compound & case & method & remark & initial-state contribution to the O 1s binding energy shift from the average over O atoms in the defect-free film [eV] & initial-state ΔBE(O 1s) vs. the same atom without the defect [eV] \\
\hline
a-InGaZnO$_{4}$ & O atom (bonded to 1 In and 2 Zn; 3.98 Å from the defect) at interstitial H (charge +1; as a hydroxyl; nearest metals In at 2.6 Å, In at 2.6 Å, In at 2.8 Å, Ga at 3.3 Å and In at 3.3 Å) & DFT-r2SCAN & not checked against measurements; a learned potential made the glass; without the cell's charged background, about 0.2 eV higher per unit of positive charge; with the core hole its sign may differ & -0.32 & 0.24 \\